* interstitial H near the interface of HfO2 on Si(001), 0.2 Å into the Si from interface 1, the upper (001) face of Si against HfO2, bonded to 1 O at charge +1, bonded to 2 Hf at charge -1, Fermi level at the VBM of Si, against H2 molecules: DFT (r2SCAN) (remark: one site in one model; its rebonding leaves an atom further out short of a bond; not checked against measurements) E$_f$ (q = 0) 1.41 eV
* B on Si's site near the interface of pseudomorphic Si0.75Ge0.25 on Si(001), 2.1 Å into the Si0.75Ge0.25 from interface 1, at a site bonded to 4 Si, Fermi level at the VBM of Si0.75Ge0.25, against α-rhombohedral B and Si: DFT (r2SCAN) (remark: one site in one model; not checked against measurements) E$_f$ (q = -1) 0.71 eV
* NH2NH adsorbed on Mo(321) precovered with 10.8 F per nm², 1.11 nm² cell: rev-vdW-DF2 (remark: this method missed its lab check on clean surfaces) E$_{form}$ using NH$_3$ gas and H$_2$ gas as references 0.43 eV, shift in adsorption energy vs. the clean surface (positive if weaker) 0.78 eV
* atomic O on Si-terminated Mo$_3$Si(110) with 17.7 Si per nm² preadsorbed, lateral cell area: 1.35 nm²: RPBE//rev-vdW-DF2 (remark: the same calculation in rev-vdW-DF2 missed its lab check on clean surfaces; the search may have missed a lower arrangement of the layer) E$_{form}$ using H$_2$O gas and H$_2$ gas as references -1.12 eV, shift in adsorption energy vs. the clean surface (positive if weaker) -0.87 eV
* Ir(CH2CHCHCH2)Cp adsorbed on Ir(211) precovered with 7.7 O per nm², 1.82 nm² cell: r²SCAN+rVV10//rev-vdW-DF2 (remark: the same calculation in rev-vdW-DF2 missed its lab check on clean surfaces) formation energy (against Ir(CH2CHCHCH2)Cp(g)) -3.04 eV, shift in adsorption energy vs. the clean surface (positive if weaker) 2.07 eV
* V_O in amorphous In-Mg-O (In:Mg = 5:1 at. ratio), 11 sites averaged, 3 In and 1 Mg around the O site, E$_F$ at the conduction band minimum, chemical potential referenced to ½O$_2$: hybrid DFT (HSE06) (remark: a learned potential made the glass; not checked against measurements; some of its traps are shallow in r2SCAN, and may ionise in a larger cell) E$_f$ (q = 0) 3.43 eV
* Ti(N(CH3)2)Cl adsorbed on Si/Ti-terminated C54-TiSi2(131) (axes a < b < c): rev-vdW-DF2 (remark: this method missed its lab check) E$_f$ [Ti(s)/CH$_4$(g)/NH$_3$(g)/HCl(g)/H$_2$(g) references] -2.75 eV
* AlH(CH$_3$)* on Al/Sc-terminated Al$_3$Sc(111) precovered with 4.3 N(CH$_3$)$_2$/nm², lateral cell area: 1.16 nm²: RPBE//rev-vdW-DF2 (remark: the same calculation in rev-vdW-DF2 missed its lab check on clean surfaces; the layer rearranges into a higher form than its reference, and a lower one may exist) formation energy with respect to solid Al and gas-phase CH$_4$ 0.16 eV
* an O vacancy near the interface of SiO2 on the polar faces of 4H-SiC (model 3), 0.6 Å into the amorphous SiO2 from interface 2, the C face, (000-1), of 4H-SiC against SiO2, at a site bonded to 1 C + 1 Si, Fermi level at the VBM of 4H-SiC, against O2 molecules: hybrid DFT (HSE06) (remark: one site in one model; not converged with the cell's size; not checked against measurements) E$_f$ (q = +2) 3.99 eV, E$_f$ (q = 0) 2.02 eV
* interstitial molecular O$_2$ in amorphous In-Ga-Zn-O with In:Ga:Zn of 2:1:3, adjacent to a void, where the 0 charge state is a spin-triplet O$_2$ molecule with one O coordinated to no cation and the other to Zn at 2.39 Å, Fermi energy at the conduction band edge, with respect to gaseous O$_2$: DD-PBE0 (remark: a learned potential made the glass; not checked against measurements, and a related check on crystals missed; without dispersion; one site in one model; includes a lasting rearrangement of the glass) E$_f$ (q = 0) 1.61 eV, E$_f$ (q = -1) 0.46 eV
* cyclo-C(CH$_2$CH$_3$)(SiH)CHCHCHCH_ads at the Co/Si-terminated CoSi$_2$(110) surface: optB88-vdW//rev-vdW-DF2 (remark: the same calculation in rev-vdW-DF2 missed its lab check) formation energy w.r.t. CH$_4$(g) + SiH$_4$(g) + H$_2$(g) 5.60 eV
* Al(acac)Cl adsorbed on Al-terminated Ni2Al3(10-11), acac: acetylacetonate: optB88-vdW//rev-vdW-DF2 (remark: the same calculation in rev-vdW-DF2 missed its lab check) E$_f$ [Al(s)/CH$_4$(g)/H$_2$O(g)/HCl(g)/H$_2$(g) references] -0.45 eV